Ru single atom on a free-standing 1H-WS₂ monolayer with a single O-for-S substitution in the top S layer, TS for passing through the sheet by r²SCAN+rVV10 → z coordinate relative to the sheet's mid-plane -0.22 angstrom, Bader charge of Ru 0.21 e, Hirshfeld spin moment of Ru 0.00 Bohr magnetons, total spin moment of the cell 0 Bohr magnetons, shortest ruthenium–sulfur distance 2.25 angstrom, shortest ruthenium–tungsten distance 2.33 angstrom
an isolated pair of neutral Mg and In atoms, lowest electronic state found, head-on collision, by centre-of-mass energy by scalar-relativistic ωB97M-V (remark: not checked against measurements) → minimum interatomic separation R_min in a collision at 1 eV 2.269 angstrom, minimum interatomic separation R_min in a collision at 3 eV 2.000 angstrom, minimum interatomic separation R_min in a collision at 10 eV 1.630 angstrom, minimum interatomic separation R_min in a collision at 30 eV 1.302 angstrom, minimum interatomic separation R_min in a collision at 100 eV 1.009 angstrom, minimum interatomic separation R_min in a collision at 300 eV 0.765 angstrom
V₃CAs (space group Cmcm, No. 63), r²SCAN geometry, a < c < b setting by HSE06 → ρ₀λ product along a (constant mean free path approximation) 11.8 ×10⁻¹⁶ Ω m², resistivity–mean free path product for transport along b, constant-λ approximation 17.6 ×10⁻¹⁶ Ω m², c-axis ρ₀λ figure of merit in the constant-mean-free-path approximation 11.3 ×10⁻¹⁶ Ω m², ρλ product (constant mean free path, from the direction-averaged conductivity) 13.0 ×10⁻¹⁶ Ω m²
ring cleavage of surface-bound cyclo[CCCHCHCH] to give the open-chain species CCHCHCHC* on Ru(10-11) by optB88-vdW//rev-vdW-DF2 (remark: the same calculation in rev-vdW-DF2 missed its lab check; no saddle, as the path falls straight to the products) → barrier along the proposed path, relative to the adsorbed reactant 0.67 eV
oxygen vacancy near the a-Al₂O₃/a-InGa₃Zn₂O₈ interface, 2.3 Å into the amorphous InGa3Zn2O8 from interface 2, total charge +1, reaction: H in the O vacancy → the vacancy + H on a nearby anion by HISS + transition-state theory with a kT/h prefactor (remark: one path at one site in one model; not checked against measurements) → log10 of the forward rate constant (s⁻¹) from the ZPE-corrected barrier at 125 °C -6.1, log10 of the forward rate constant (s⁻¹) from the ZPE-corrected barrier at 400 °C 1.9
the reaction dmap* + N2H4* → Hdmap* + NH2NH* on Cu(111), Hdmap: 1-dimethylamino-2-propanol, dmap: 1-dimethylamino-2-propoxide by rev-vdW-DF2 → N-H bond length in the transition state (breaking bond) 1.32 angstrom, transition-state O–H distance for the bond being formed 1.18 angstrom, modulus of the imaginary harmonic frequency of the transition structure on a rigid slab 625 cm-1, net adsorbate charge at the transition state from Bader analysis -0.47 e, ΔE_ZPE‡ for the forward reaction -0.16 eV
the aqueous equilibrium [Ni(H2O)6]²⁺ + NO3⁻ ⇌ [Ni(NO3)(H2O)5]⁺ + H2O, ligand, in any protonation state: nitrate by r²SCAN-D4/SMD//B3LYP-D4 with 12 explicit outer waters (remark: the same calculation in ωB97M-V/SMD missed its lab check; the method's mean absolute error on like measurements is 1.9 log units) → log10 of the association constant at 25 °C 2.0
Cu₂O(100) with a bridging OH density of 5.6 nm⁻², as a model of the native oxide on Cu, reaction [C4H9S]* + MoCl5 → Cl* + [C4H9S]MoCl4 at a full inhibitor layer of butanethiol (bound by BuSH + OH* → C4H9S* + H2O; 5.6 per nm²), supercell area of 1.43 nm² by rev-vdW-DF2//r²SCAN+rVV10 (remark: not checked against measurements; a surface atom is drawn up, over an unknown barrier; other bonds change too) → ΔE, separated reactants → adsorbed products 1.33 eV, E(separated products) − E(separated reactants) 0.25 eV
diamond cubic Si (space group Fd-3m, No. 227), Ni_Si center, charge -2, spin 1, about C3v symmetry, nucleus: Si with 4 Si at 2.33 to 2.36 Å, 3.75 Å from the atom with the most spin, mean of 3 alike by PBEsol on HSE06 geometries → Voronoi atomic spin population ρ 0.026 electrons
the gas-phase reaction HfBr3 → HfBr2 + Br by CCSD(T)//PBE0-D3(BJ) (remark: not checked against measurements) → bond dissociation enthalpy (BDE) at 298 K 425.1 kJ mol⁻¹
a-TiO₂ (4.1 OH/nm²), reaction [C6H5N]H* + Ru(EtCp)2 → [C6H5N]Ru(EtCp)* + EtCpH (Ru(EtCp)2 = bis(ethylcyclopentadienyl)ruthenium) at a full inhibitor layer of aniline (bound by aniline + OH* → C6H6N* + H2O; 2.7 per nm²), less one molecule per cell,, surface cell area 1.46 nm², p = 10 Pa by transition-state theory on rev-vdW-DF2//r²SCAN+rVV10 (remark: not checked against measurements; an unconfirmed saddle; one patch of a glass that a learned potential made; with estimated vibrations) → log10(k/s⁻¹) from the adsorbed state at 250 °C -7.0
interface between SiO₂ and Si(001), Si dangling bond (backed by three Si, a model of the Pb1 centre) with added H near the interface, 0.7 Å from interface 2 on the Si side by HSE06 (remark: one site in one model; a lower structure may be missing; this method missed its lab check) → energy gain on capture of a free H atom (positive if bound) without change of the charge state 0 3.48 eV, binding energy Eb with respect to a free H atom (EF at the Si VBM, Eb > 0 if bound) 3.48 eV, H binding energy with respect to the isolated atom, Fermi energy at the centre of the Si band gap (positive if binding is favourable) 3.48 eV, E_bind (isolated H atom reference, EF = E_CBM(Si), > 0 if bound) 3.30 eV
parallel bilayer of HfS2 on GaS midway between AbbA BcA and AbbA CaB stacking, sites labeled bottom to top, uppercase for anions and lowercase for cations, strained to the same lattice parameter by HSE06-D3(BJ) on r²SCAN+rVV10 geometries (remark: not checked against measurements; sensitive to the layer spacing, which this method didn't relax) → ΔE relative to the AbbA BcA configuration 23.88 meV per unit cell
NbN/AlN/NbN stack in short circuit ((0001)-oriented wurtzite film, N-terminated (111) electrodes), 8 cation planes thick, rock-salt NbN strained to fit the film, abrupt single-domain model, at the interface that the polarization points away from by r²SCAN+rVV10 (remark: not checked against measurements; an electrode reconstructed) → out-of-plane separation Δz between the film's outermost cations and the electrode's terminating plane 2.34 angstrom, out-of-plane buckling of the electrode's atomic layer adjacent to the film 0.00 angstrom, Bader charge per unit area of the electrode half nearer the interface 1.91 e/nm², mean QTAIM charge of the outermost N atoms in the film -2.06 e, height of the film's outermost N atom relative to its last cation plane 0.52 angstrom
amorphous mixed oxide of indium, gallium and zinc in the atomic proportions 1:3:6, Ga atom (neighbours O at 1.79, 1.83, 1.84 and 1.91 Å; nearest metal Ga at 3.03 Å), undefected host, quenched structure no. 3 by r2SCAN (remark: not checked against measurements; a learned potential made the glass) → Ga 1s binding energy shift in the initial-state approximation, relative to the Ga mean in the pristine film -0.14 eV
beta-Si₃N₄, Sb_Si center, charge 0, spin 1/2, about Cs symmetry, nucleus: Si with 4 N at 1.70 to 1.73 Å, 3.23 Å from the atom with the most spin by r²SCAN on HSE06 geometries (remark: this charge is never the stable one) → Voronoi atomic spin population ρ 0.006 electrons
aqueous-phase Si-N cleavage by HF + AcOH in SiF₃-NHSiH₃ (SiN cluster model), reactants plus 3 explicit H2O, preformed etchant complex conc. 1 M, associative mechanism by ωB97M-V/SMD//B3LYP-D4 (remark: this method missed its lab check; ωB97M-V's Si-N barriers are far below those from measured etch rates) → gas-phase electronic term ΔE‡_gas of the Gibbs energy of activation at 25 °C 24.9 kJ mol⁻¹, continuum solvation correction ΔΔG_solv to the free-energy barrier at 25 °C 33.1 kJ mol⁻¹, vibrational zero-point term in the activation Gibbs energy at T = 25 °C -9.8 kJ mol⁻¹, thermal enthalpy component of the free energy barrier at 25 °C 2.2 kJ mol⁻¹, −TΔS‡ at 25 °C -7.6 kJ mol⁻¹
B2 RuAl, (111) single crystal, in-plane transport perpendicular to [10-1], fully diffuse surface scattering (p = 0) by r²SCAN + a Boltzmann size-effect model (remark: not checked against measurements; its bulk resistivity comes from a calculation that missed its lab check) → thin-film resistivity at 295 K and 5 nm thickness 13.2 μΩ·cm, thin-film resistivity at 295 K and 10 nm thickness 9.98 μΩ·cm, thin-film resistivity at 295 K and 20 nm thickness 8.25 μΩ·cm
CCCH(O)O on Mo(321) by optB88-vdW//rev-vdW-DF2 (remark: the same calculation in rev-vdW-DF2 missed its lab check) → formation energy relative to CH₄(g), H₂O(g) and H₂(g) 1.59 eV
initially bare MgO(100) after substitution of 0.7 O per nm², each by 2 F, reaction O(surface) + 2 HF(g) → 2 F(surface) + H2O(g), cell area 1.41 nm² by rev-vdW-DF2//r²SCAN+rVV10 (remark: not checked against measurements) → avg. reaction energy, zero to current coverage -1.33 eV
AlN (space group P6₃mc, No. 186), cubic stacking band of 4 layers on (0001), interface pair recurring every 55 Å by HSE06 on r²SCAN geometries (remark: not checked against measurements) → computed band-gap shrinkage 1.106 eV, valence band edge shift with respect to the perfect crystal 0.181 eV, ΔEc relative to the perfect crystal (positive = higher in energy) -0.926 eV, computed band gap of the perfect crystal 5.596 eV
HfSiO₄ (space group I4₁/amd, No. 141), Ge_Hf center, charge -1, spin 1/2, about C2v symmetry, nucleus: O with 1 Si at 1.60 Å and 1 Hf at 2.01 Å, 2.64 Å from the atom with the most spin, mean of 2 alike by HSE06 (remark: this charge is never the stable one) → Np↑ − Np↓ in the atom's PAW sphere 0.018 electrons
gaseous ZrCp(NMe2), name: (cyclopentadienyl)(dimethylamido)zirconium by ωB97X-D3(BJ) → ZPE correction 4.499 eV
amorphous Si₂N₂O surface terminated with 1.7 NH₂, 3.4 OH and 3.4 NH groups per nm², SnCl4 adsorbed, surface cell area 1.18 nm², p = 10 Pa by transition-state theory on ωB97M-V//r²SCAN+rVV10 (remark: not checked against measurements; one patch of a glass that a learned potential made; the slab has a lower form) → log10 θeq of the intact molecule at 250 °C, neglecting reactions -2.8